First-principles data

1. tin monosulfide (I4/m): LAK (remark: doubtful: it includes the strain energy of another functional's geometry) formation energy from the elements -0.45 eV/atom [experiment: SnS (Pnma): formation enthalpy -100 kJ/mol (298 K)]
2. Ta4Rh5In(1 1 0) (P4/mmm), film 8.1 angstroms in thickness: HSE06 workfunction 4.48 eV
3. Heusler NbCo2Al: rSCAN total magnetic moment per atom 0.50 Bohr magnetons per atom [experiment: saturation moment per atom 0.338 μB (L2_1)]
4. BaIrAs2 (Cmcm): PET-OMat-S (machine-learned potential) volume per atom 23.4 A^3/atom
5. HfZrMoIr (F-43m), (110) surface, 9.2 Å film: HSE06 workfunction 4.19 eV
6. Na7Ag5Sb4O16 (P2): PBEsol calculated band gap Eg 0.62 eV
7. In3Ga2P5(0 1 0) (Imm2), film 10.1 angstroms in thickness: WC ionisation energy 5.04 eV
8. Ta2Co (I4/mcm), point defect Bi(Ta), 1 out of 16: PBEsol average DOS within approximately ±0.4 eV of the Fermi level 0.939 states/eV per atom
9. Ga8PAs7 (P2): HISS calculated largest gap near EF 1.902 eV, calculated energy gap between occupied and unoccupied states 1.902 eV
10. Sr6TiMnSn2O14 (Amm2): PET-OMat-S (machine-learned potential) maximum zone-centre phonon frequency ω_max of the modelled cell 834.0 1/cm
11. MnBi2GeS6 (R3): r2SCAN (remark: not the ground state; doubtful: the moment doesn't fit the electron count, so bands are partly filled on this k-mesh) largest single-site spin moment (m_max) 3.444 μB
12. YBiO2I2, point defect Se(I) (next to 1 Bi, 4 I, 4 O and 4 Y) in a sheet, 1 out of 8: PBEsol total magnetic moment per cell 0.997 μB, largest single-site spin moment (m_max) 0.542 μB
13. TiPdNiAu (I-4m2), (100) surface, 5.8 Å film: MS-B86bl (remark: doubtful: it includes the strain energy of another functional's geometry) surface energy per unit area 2.12 J m⁻²
14. Nb4C2SiSn (P-6m2), point defect Si(C)⁰, 32 atoms per supercell: PBEsol average DOS within approximately ±0.4 eV of the Fermi level 0.472 states/eV per atom
15. IrCo2 (C2/m), (100) surface, 8.9 Å film: r2SCAN surface energy per unit area 2.76 J m⁻²
16. Fe2Ni(1 0 0) (Pnma), film 10.0 angstroms in thickness: BEEF-vdW (remark: doubtful: it includes the strain energy of another functional's geometry) surface energy per unit area 2.28 J m⁻²